r2SCAN+D3(BJ)-ATM run on Ge3SiO8 in P2/m, neutral germanium vacancy defect (site 2 of 2), 48-site supercell, all Δμ = 0 relative to the elemental phases (remark: doubtful: it includes the strain energy of another functional's geometry) finished: defect formation energy = 12.59 eV
PET-OMat-S (machine-learned potential) run on Ti2TaNbRu8Al4 in I4/mmm finished: bulk modulus = 215 GPa